First-principles data

Formula, Case, Theory, Remark, Result
amorphous SiO₂ with 4.1×10¹⁴ OH/cm², "bis(cyclopentadienyl)ruthenium adsorbed on a full inhibitor layer of acetic acid (bound by AcOH + OH* → C2H3O2* + H2O; 3.4 per nm²), surface cell area 1.45 nm², p = 10 Pa", transition-state theory on optB88-vdW//r²SCAN+rVV10, not checked against measurements; one patch of a glass that a learned potential made; the slab has a lower form; with estimated vibrations, "log10 of the fractional coverage of physisorbed or chemisorbed intact molecules in equilibrium with the gas at 250 °C, not counting reactions -4.9"
amorphous Si₃N₄ surface with 4.3 NH₂ nm⁻² and 4.3 NH nm⁻², "TiCl4 adsorbed on a full inhibitor layer of acetylacetone (enol) (bound by Hacac + NH2* → C5H7O2* + NH3; 3.4 per nm²), surface cell area 1.16 nm², p = 10 Pa", transition-state theory on HSE06-D3(BJ)//r²SCAN+rVV10, not checked against measurements; one patch of a glass that a learned potential made; the slab has a lower form; with estimated vibrations, "log10 of the fractional coverage of physisorbed or chemisorbed intact molecules in equilibrium with the gas at 250 °C, not counting reactions -3.4"
amorphous Al2O3 with 7.2 OH per nm², "tetrakis(dimethylamido)hafnium adsorbed on a full inhibitor layer of bis(dimethylamino)dimethylsilane (bound by SiMe2(NMe2)2 + H* → SiC4H12N* + C2H7N; 1.8 per nm²), 1.11 nm² cell, gas at 10 Pa", transition-state theory on rev-vdW-DF2//r²SCAN+rVV10, not checked against measurements; one patch of a glass that a learned potential made; the slab has a lower form; with estimated vibrations, "log10 of the fractional coverage of physisorbed or chemisorbed intact molecules in equilibrium with the gas at 250 °C, not counting reactions -10.8"
amorphous HfO₂ with 6.7×10¹⁴ OH/cm², "bis(cyclopentadienyl)dimethylhafnium adsorbed on a full inhibitor layer of aniline (bound by aniline + OH* → C6H6N* + H2O; 4.2 per nm²), less one molecule per cell,, surface cell area 1.19 nm², p = 10 Pa", transition-state theory on ωB97M-V//r²SCAN+rVV10, not checked against measurements; one patch of a glass that a learned potential made; with estimated vibrations, "log10 of the fractional coverage of physisorbed or chemisorbed intact molecules in equilibrium with the gas at 250 °C, not counting reactions -5.9"
"Ru (0001), bare", "2,2,6,6-tetramethyl-3,5-heptanedione (enol) adsorbed, surface cell area 1.57 nm², p = 10 Pa", transition-state theory on rev-vdW-DF2//r²SCAN+rVV10, this method missed its lab check on desorption, "log10 of the fractional coverage of physisorbed or chemisorbed intact molecules in equilibrium with the gas at 250 °C, not counting reactions 0.0"
"W (110), bare", "WCl5 adsorbed on a full inhibitor layer of bis(dimethylamino)dimethylsilane (bound by SiMe2(NMe2)2 → SiC4H12N* + C2H6N*; 1.3 per nm²), less one molecule per cell,, surface cell area 1.48 nm², p = 10 Pa", transition-state theory on optB88-vdW//r²SCAN+rVV10, not checked against measurements; with estimated vibrations, "log10 of the fractional coverage of physisorbed or chemisorbed intact molecules in equilibrium with the gas at 400 °C, not counting reactions 0.0"